RPA@r2SCAN gives W2Ta (Cmmm, No. 65) an enthalpy of formation of -0.08 eV atom⁻¹.

PET-OMAD-S (machine-learned potential) predicts that Al2Te5 (I4/m, No. 87) has an enthalpy of formation of -0.29 eV atom⁻¹.